DFT results

| compound | space group | system | theory | remark | result |
|---|---|---|---|---|---|
| 2H-MoS2 | P63/mmc | Ga substituting for Mo, 1 in 8 | r²SCAN+rVV10 | - | substitutional energy 4.87 eV |
| Ba$_2$AuSe | Pmmn, orthorhombic | - | DFT (LDA) | doubtful: it includes the strain energy of another functional's geometry | ΔH$_f$ -1.32 eV/atom |
| SrCoRuGe2 | I-4m2 | neutral Co vacancy, 25-atom cell, from the pure elements | DFT (r2SCAN) | - | defect formation energy 1.08 eV |
| In$_3$Bi$_3$Se$_8$ | R$\bar{3}$m, rhombohedral | Pb at the Bi position (Pb$_{\mathrm{Bi}}$), 1/6 substitution | DFT (r2SCAN) | - | density of states N(E) averaged over approximately E$_F$ ± 0.4 eV 0.198 states/eV per atom |